Calculated properties

Within HSE, Na2Al2As3 in P21/c is found to have a distance from aluminum to the closest atom in its first coordination shell of 2.447 Å and a maximum distance from Al to its first-shell neighbors of 2.573 Å. Within GGA-PBEsol, Sr2RhZn in R3m is found to have an E_f of -0.30 eV/atom. Within mBEEF, Ti2TaMn3 in P4/mmm is found to have an average DOS within approximately ±0.2 eV of the Fermi level of 0.963 states/eV per atom. Within r²SCAN, Zn4SiGe3As8 in C2 is found to have a unit-cell parameter a of 7.986 Å, a unit-cell parameter b of 11.22 Å, a lattice constant c of 8.010 Å, a crystallographic density Dx of 5.123 g cm⁻³, a mean nearest-neighbour distance of 2.395 Å and a cell angle beta (conventional cell) of 90.04 degrees. Y5Ti3N8 in R-3m (ordered C2/m structure with 50% unlike-atom pairs) was studied in r2SCAN+SOC (remark: doubtful: it includes the strain energy of another functional's geometry), where its E_f equals -1.82 eV/atom. BaFeCoP2 in F222 was studied in r2SCAN+rVV10 (remark: doubtful: it includes the strain energy of another functional's geometry), where its total energy with respect to the I-4m2-ordered phase equals 0.959 meV atom⁻¹. ZrTaNb6 in Amm2 (+3.6% shear strain between [001] and [010]) was studied in PET-OMAD-S (machine-learned potential), where its elastic strain energy equals 0.921 meV atom⁻¹ and its tangential stress equals 0.458 GPa. Sr2Ir2GeSi in P4mm was studied in DFT-LDA (remark: doubtful: it relaxed to a cell whose proportions differ from the given one's by over 8%), where its E_f equals -0.69 eV/atom. CS2 in Pnma (at 0.5 gigapascals) was studied in r2SCAN+D3(BJ), where its calculated band gap equals 2.92 eV. Within r²SCAN, Mg2Si in Pnma (-0.8% uniaxial strain along [001]) is found to have a maximum distance from Si to its first-shell neighbors of 3.065 Å and a ⟨ε⊥⟩ of 0.169 %. TaNbSe5 in Pm was studied in r²SCAN, where its first-shell ⟨d⟩ at the Se site equals 2.545 Å. Within HSE, Ca4HgPb2 in R-3m is found to have a volume per atom of 32.6 Å3/atom. Within GGA-PBEsol, Pb2NiO3F in P4/nmm (remark: doubtful) is found to have a volume per atom of 13.7 Å3/atom. Within r²SCAN, Sr2FeAsO6 in I4/m (spins alternating (110) planes) is found to have an optical absorption threshold at 10 per micron of 2.393 eV, an optical reflectivity at a wavelength of 589 nm of 23.08 %, a refractive index at a wavelength of 589 nm of 2.845, an optical constant k at λ = 589 nm of 0.107, a refractive index at a wavelength of 193 nm of 1.705 and an optical constant k at λ = 193 nm of 0.371. Within MS-B86bl, Ga3B5N6As2 in Pmm2 is found to have an average DOS within approximately ±0.4 eV of the Fermi level of 0.213 states/eV per atom. Within r²SCAN, W2MoCo2Ni7 in C2/m is found to have a volume per atom of 11.5 Å3/atom. Na3AlF6 in I4/mmm was studied in r2SCAN0, where its calculated Eg (direct) equals 8.607 eV. RbPbI3 in R-3c was studied in r2SCAN+SOC, where its average electron effective mass equals 0.18 mₑ. Within r²SCAN, Ba2BO3Br in P321 is found to have a calculated Eg (direct) of 3.237 eV. Au2Al in P63/mmc was studied in GGA-PBEsol, where its E_f equals -0.30 eV/atom. Experimentally, Au2Al (phase not stated) has a formation enthalpy of -25 kcal/mol (298 K). C7H9NO2Se in P1 (using the C7H9NO2S cell parameters) was studied in HSE06+D3(BJ), where its calculated Eg (direct) equals 5.112 eV. Within GGA-PBEsol, NaInSe2 in R-3m (on the lattice of NaInS2) is found to have a lowest zone-centre optic mode frequency (negative when imaginary) of 119.0 1/cm, an average high-frequency dielectric constant of 7.535 and a n_avg (long-wavelength limit, mean over directions) of 2.745. Within DD-RSH-CAM, high-pressure clinoenstatite (MgSiO3) in C2/c (+2% biaxial strain in the (100) plane) is found to have an optical reflectivity at a wavelength of 589 nm of 4.443 %, a refractive index at a wavelength of 589 nm of 1.534, an optical constant k at λ = 589 nm of 0.000, a refractive index at a wavelength of 193 nm of 1.609 and an optical constant k at λ = 193 nm of 0.000. In experiments on unstrained MgSiO3 (clinoenstatite, P21/c), the refractive index is 1.654 (at 589 nm). TiAu2Ga in P4/mmm was studied in r²SCAN (remark: without LO-TO splitting), where its top zone-centre optical mode equals 222 1/cm.